formula	symmetry	functional	E_form [eV atom⁻¹]
CuGa4AlTe8	P-42m	PBEsol	-0.28
Zn₆SSe₂Te₃	Amm2, No. 38	HSE06	-0.72
ordered GaP₀.₈₇₅Sb₀.₁₂₅	I4̄2m, No. 121	PET-OMat-S (machine-learned potential)	-0.36
ScRh₅Sb	P4/mmm, No. 123	HSE06	-0.59